DFT-r2SCAN run on amorphous InGaZnO4 (cooled at 3 K/ps), O atom (bonded to 1 In, 1 Ga and 2 Zn; 3.82 Å from the defect) at interstitial H (charge -1; as H on metal; nearest metals Ga at 1.6 Å, Zn at 1.8 Å, Zn at 2.5 Å, Ga at 2.6 Å and Zn at 2.7 Å) (remark: not checked against measurements; a learned potential made the glass; usually not the lowest form at this charge; without the cell's charged background, about 0.2 eV higher per unit of positive charge; with the core hole its sign may differ) finished: initial-state oxygen 1s core-electron binding energy minus its mean value in the film without defects = 0.26 eV, O 1s BE shift (initial state only, same atom, defective minus pristine) = -0.26 eV